## OH-terminated anatase TiO$_{2}$(001) (4.7 terminal OH nm⁻²), surface Ti atom (bonded to 6 O; 1.4 Å below the adsorbate-free surface's top heavy atom) beside intact adsorbed Si(nPr)(OMe)3, at a coverage of 0.78/nm²
r²SCAN+rVV10 results
remark: the real surface's full reconstruction is left out
minimum Ti–O bond length: 1.80 Å
maximum Ti–O bond length: 2.17 Å